DFT results

rhombohedral In2Au4Sb (11-20) in R-3m, rhombohedral, 9.0 Å slab
functional: HSE12
remark: doubtful: it includes the strain energy of another functional's geometry
surface energy γ: 0.5 J/m^2